First-principles data

[DFT-PBEsol] YSc2GaN4 in I4/mmm, No. 139: density = 5.404 g/cm³, mean distance to the nearest neighbour = 2.175 Å, lattice constant a = 4.603 Å, lattice constant c = 8.833 Å, mean distance from the Ga site to its 6 nearest neighbours = 2.231 Å